orthorhombic LaInZnSn (Pmmm, No. 47)
functional: PET-OMAD-S (machine-learned potential)
frequency of the lowest Γ-point optical mode (negative values denote imaginary frequencies): 59.34 cm^-1

PTeSe (C2/m)
functional: PET-OMAD-S (machine-learned potential)
frequency of the lowest Γ-point optical mode (negative values denote imaginary frequencies): -47.87 cm^-1

LiSrCuF6 (P312), +2.25% uniaxial strain along [1-100], other dimensions held
functional: DFT (PBEsol)
frequency of the lowest Γ-point optical mode (negative values denote imaginary frequencies): 85.68 cm^-1

tetragonal Na2BaSiS4 (I-42m, No. 121)
functional: r2SCAN meta-GGA
frequency of the lowest Γ-point optical mode (negative values denote imaginary frequencies): 84.41 cm^-1
average ε_∞: 3.953
directionally averaged long-wavelength refractive index: 1.988
n_e − n_o: 0.057

orthorhombic MgSi2O5 (Cmcm, No. 63)
functional: DFT (PBEsol)
frequency of the lowest Γ-point optical mode (negative values denote imaginary frequencies): 156.6 cm^-1
average ε_∞: 3.183
directionally averaged long-wavelength refractive index: 1.784

KRbRuO2Cl4 (I-4m2)
functional: r²SCAN+D3(BJ)
frequency of the lowest Γ-point optical mode (negative values denote imaginary frequencies): -131.8 cm^-1
average ε_∞: 3.061
directionally averaged long-wavelength refractive index: 1.749

cubic Ca6InGaO2 (Fm-3m, No. 225), external pressure of 2 GPa
functional: r2SCAN meta-GGA
frequency of the lowest Γ-point optical mode (negative values denote imaginary frequencies): 46.27 cm^-1

tetragonal CdHg3S4 (I-42m, No. 121)
functional: DFT (PBEsol)
frequency of the lowest Γ-point optical mode (negative values denote imaginary frequencies): 26.83 cm^-1
direction-averaged lattice contribution to the thermal conductivity at 300 K: 1.206 W/(m K)
κ_lat ⊥ c at 300 K: 1.241 W/(m K)
c-axis component of the lattice thermal conductivity tensor at 300 K: 1.135 W/(m K)
average κ_L at 300 K (isotopically pure): 1.212 W/(m K)

trigonal In4NAs2P (P3m1, No. 156)
functional: r2SCAN meta-GGA
frequency of the lowest Γ-point optical mode (negative values denote imaginary frequencies): 34.71 cm^-1

hexagonal PbCdSSe (P6_3mc, No. 186), external pressure of 1 GPa
functional: DFT-LDA
frequency of the lowest Γ-point optical mode (negative values denote imaginary frequencies): 16.19 cm^-1

hexagonal CsScS2 (P6_3/mmc, No. 194), uniaxial strain ∥ [1-100]: -1.5%
functional: rVV10
frequency of the lowest Γ-point optical mode (negative values denote imaginary frequencies): 49.26 cm^-1

rhombohedral Zr4S7Te (R3m, No. 160)
functional: DFT (PBEsol)
frequency of the lowest Γ-point optical mode (negative values denote imaginary frequencies): 58.98 cm^-1

B2 AuMg, ε_biax = +2.25% in the (001) plane, all other strains zero
functional: WC
frequency of the lowest Γ-point optical mode (negative values denote imaginary frequencies): 193.8 cm^-1

tetragonal BaNa2La (P4/mmm, No. 123)
functional: r2SCAN meta-GGA
frequency of the lowest Γ-point optical mode (negative values denote imaginary frequencies): 27.27 cm^-1

tetragonal HfTiO4 (I4_1md, No. 109), uniaxial strain ∥ [001]: +2.4%
functional: HSE06 hybrid DFT
frequency of the lowest Γ-point optical mode (negative values denote imaginary frequencies): -66.40 cm^-1

cubic MgZnTl2F6 (Fm-3m, No. 225)
functional: r2SCAN meta-GGA
frequency of the lowest Γ-point optical mode (negative values denote imaginary frequencies): 63.03 cm^-1
average ε_∞: 3.153
directionally averaged long-wavelength refractive index: 1.776
n_e − n_o: 0.000

tetragonal PdNi2Ga (P4/mmm, No. 123)
functional: HSEsol
frequency of the lowest Γ-point optical mode (negative values denote imaginary frequencies): 118.9 cm^-1

trigonal MgCdHg4Te6 (P3m1, No. 156), ε_biax = +1.5% in the (0001) plane, all other strains zero
functional: PET-OMat-S (machine-learned potential)
frequency of the lowest Γ-point optical mode (negative values denote imaginary frequencies): 16.33 cm^-1

cubic Co7Ga (Fm-3m, No. 225)
functional: HSE06 hybrid DFT
frequency of the lowest Γ-point optical mode (negative values denote imaginary frequencies): 146.6 cm^-1

tetragonal Rh2ZnMg (P4/mmm, No. 123)
functional: DFT (PBEsol)
frequency of the lowest Γ-point optical mode (negative values denote imaginary frequencies): 140.2 cm^-1
300 K lattice-scattering resistivity in the basal plane: 6.537 μΩ cm
phonon resistivity ρ_ph parallel to c at T = 300 K: 7.946 μΩ cm
electron-phonon coupling parameter: 0.226
electron mean free path at 300 K: 12.94 nm

Sr3Hf3Sb2P4 (P-1)
functional: PET-MAD-S 1.6 (machine-learned potential)
frequency of the lowest Γ-point optical mode (negative values denote imaginary frequencies): 71.89 cm^-1

hexagonal AsSeCl (P6_3mc, No. 186)
functional: PET-MAD-S 1.6+D3(BJ) (machine-learned potential)
frequency of the lowest Γ-point optical mode (negative values denote imaginary frequencies): 28.10 cm^-1

cubic NaCaBi (F-43m, No. 216)
functional: DFT-LDA
frequency of the lowest Γ-point optical mode (negative values denote imaginary frequencies): 143.9 cm^-1

NiSn (P63/mmc)
functional: r2SCAN meta-GGA
frequency of the lowest Γ-point optical mode (negative values denote imaginary frequencies): 135.2 cm^-1